Computed values

When the (110) face of rocksalt uranium monoantimonide (8.6 Å slab) is calculated with DFT (LDA), the density of states within about 0.2 eV of the Fermi level is 4.400 states/eV per atom, the spin polarisation near the Fermi level is 87.48 % and the largest spin moment on one atom is 2.433 μB. We ran DFT-r2SCAN on Ta5NbW6 (space group Immm) and found that its density of states within about 0.4 eV of the Fermi level is 0.746 states/eV per atom. We ran WC on Y2NiP (space group Amm2) and found that its density of states within about 0.2 eV of the Fermi level is 0.830 states/eV per atom and its mean Fermi velocity is 2.320 10⁵ m/s. We ran DFT-PBEsol on Rb2NaRhCl6 (space group P-3m1) and found that its lowest optical phonon at the zone centre (negative if imaginary) is 43.77 cm⁻¹, its mean electronic relative permittivity is 2.973 and its long-wavelength refractive index (mean over directions) is 1.724. When a neutral phosphorus vacancy (next to 1 Ga and 3 In) in In2GaP3 (space group P21) (24-atom supercell) is calculated with DFT-r2SCAN, the mean outward shift of the defect site's first shell of neighbours is -0.137 Å and the largest shift of a host atom is 0.517 Å. We ran DFT-r2SCAN on a neutral magnesium antisite on the copper site in Mg3Y2Cu (space group R-3m) (24-atom supercell) and found that its density of states within about 0.4 eV of the Fermi level is 0.847 states/eV per atom. We ran r2SCAN+D3(BJ)-ATM on a neutral gallium vacancy (site 1 of 2) in Sc3Ga2Al3N8 (space group P3m1) (64-atom supercell) and found that its calculated gap between filled and empty levels is 0.805 eV. We ran DFT-HSE06 on a neutral O vacancy (site 4 of 9) in US2O9 (space group P-1) (24-atom cell, from the pure elements) (remark: doubtful: it includes the strain energy of another functional's geometry) and found that its defect formation energy is 2.46 eV. We ran vdW-DF2 on SnHg3S4 (space group I-42m) and found that its calculated widest gap near the Fermi level is 0.556 eV and its calculated gap between filled and empty levels is 0.556 eV. When the (111) face of thallous chloroplatinate (space group Fm-3m) (22.4 Å slab) is calculated with DFT-r2SCAN, the surface energy is 0.09 J/m². We ran HSE06+D3(BJ) on a 2D slab of Zr2TaSnSe8 (space group Pm) (thickness of 2 layers) and found that its calculated band gap is 0.00 eV. When InGaAl8As4Sb6 (space group Pm) is calculated with PET-MAD-S 1.6 (machine-learned potential), the transverse speed of sound in a polycrystal is 2.628 km/s and the elastic Debye temperature is 289.4 K. We ran DFT-r2SCAN on the (11-20) surface of ScZrN2 (space group R-3m) (9.6 Å film) (remark: doubtful) and found that its density of states within about 0.2 eV of the Fermi level is 0.372 states/eV per atom. When TaRh2Al (space group I4/mmm) is calculated with SevenNet-l3i5 (machine-learned potential), the bulk modulus is 218 GPa. We ran DFT-PBEsol on Ba4Sc2TaSnO12 (space group I4/mmm) and found that its density of states within about 0.4 eV of the Fermi level is 0.521 states/eV per atom, its shear modulus (Hill average) is 85.84 GPa, its Young's modulus (Hill average) is 215.5 GPa, its highest zone-centre vibration of the computed cell is 785.8 cm⁻¹, its energy of mixing from Ba2ScSnO6 and Ba2ScTaO6 in the P4/mmm structure is -17.34 meV/atom and its Poisson's ratio (Hill average) is 0.255. When the (001) surface of Pb4SSe3 (space group P21/m) (12.1 Å film) is calculated with DFT-HSE06, the calculated smallest direct gap is 1.576 eV. We ran DFT-HSE06 on a (100) film of Pd4Au4Ag (about 8 Å thick (on the ordered crystal's own axes), with Li for the outermost Au) (remark: doubtful) and found that its density of states within about 0.2 eV of the Fermi level is 0.406 states/eV per atom. We ran vdW-DF-cx on PtNi2Te3S3 (space group R3) and found that its density of states within about 0.4 eV of the Fermi level is 0.450 states/eV per atom. When the (0001) surface of Co2AlGe2 (space group P-3m1) (4.7 Å film) is calculated with v2-sregTM, the work function is 4.99 eV. When Sn3GeSe4S4 (space group P1) is calculated with DFT (LDA), the hole mass (harmonic mean over directions) is 0.553 m_e. When the (100) surface of Ir8Pd (space group I4/mmm) (8.1 Å film) is calculated with DFT-r2SCAN, the surface energy is 3.12 J/m². When the (100) surface of SrAu2SiSe4 (space group I222) (6.6 Å film) is calculated with DFT-r2SCAN, the ionization potential is 5.85 eV. We ran BEEF-vdW on a neutral oxygen interstitial defect in RhCu4 (space group I4/m) (30-atom supercell) and found that its density of states within about 0.4 eV of the Fermi level is 0.595 states/eV per atom. When ZrAgIn2 (space group P4/mmm) is calculated with DFT-r2SCAN, the density of states within about 0.4 eV of the Fermi level is 0.365 states/eV per atom. We ran r2SCAN0 on iodine incorporated on the sulfur sublattice (site 2 of 2) in K2CdSnS4 (space group C2) (x_I = 4.17%) and found that its calculated gap between filled and empty levels is 2.117 eV, its net spin moment of the cell is 1 μB and its largest spin moment on one atom is 0.274 μB. We ran DFT-HSE06 on the (010) face of MnFe2Co3 (space group Cmmm) (4.0 Å slab) (remark: doubtful: it includes the strain energy of another functional's geometry) and found that its surface energy is 2.04 J/m². We ran DFT-r2SCAN on a slab cut parallel to the (100) plane of PtPdZn4 (thickness t ≈ 8 Å (ordered-cell indices), Ag substitution at the outermost Zn sites) and found that its work function is 4.26 eV. When the (110) surface of NiB (space group I41/amd) (5.2 Å film) is calculated with r2SCAN+rVV10, the surface energy is 1.97 J/m². We ran DFT-HSE06 on the (110) face of ScPtAgZn (space group F-43m) (9.0 Å slab) (remark: doubtful: it includes the strain energy of another functional's geometry) and found that its surface energy is 1.02 J/m². When a neutral tantalum antisite on the tin site in TaSn2 (space group P3112) (27-atom supercell) is calculated with DFT-HSE06, the density of states within about 0.4 eV of the Fermi level is 0.346 states/eV per atom. When the (100) face of Pb2SnS3 (space group Pmmn) (12.4 Å slab) is calculated with DFT-r2SCAN, the ionization potential is 4.53 eV. We ran DFT-PBEsol on a neutral oxygen vacancy (next to 1 Co) in Sr2LaCoMnO7 (space group I4mm) (48-atom supercell) and found that its density of states within about 0.4 eV of the Fermi level is 0.312 states/eV per atom, its spin polarisation near the Fermi level is -33.47 % and its largest spin moment on one atom is 2.642 μB.